crystal, symmetry, method, onset energy of strong light absorption (abs. coeff. 10/μm) [eV], spectral reflectance at 589 nm [%], real refractive index (589 nm), Im(ñ) at 589 nm, real refractive index (193 nm), Im(ñ) at 193 nm
InGa4AlN6, #25, hybrid DFT (HSE06), 4.198, 14.97, 2.262, 0.000, 2.649, 0.466